compound & symmetry & case & method & isotropic surface stress f (tensile positive) [N/m] \\
\hline
Cu2BeGeSe4 & I-42m & (001) surface, ending in half a plane of Cu over 2 Se & r²SCAN & -0.3 \\